Simulation summary

crystal & symmetry & case & method & net magnetic moment [μB/atom] \\
\hline
Co$_5$Cu$_3$ & R-3m & - & r2SCAN & 1.14 \\
Fe2CoMn3 & P2/m & at 12 GPa & v2-sregTM & 0.00 \\
Mn$_2$CoInN & P4/mmm & +2% biaxial strain in the (001) plane, other dimensions held & HSE06 & 1.59 \\
Y$_5$Rh$_2$O$_{12}$ & C2/m & at 8 GPa & HSE06 & 0.16 \\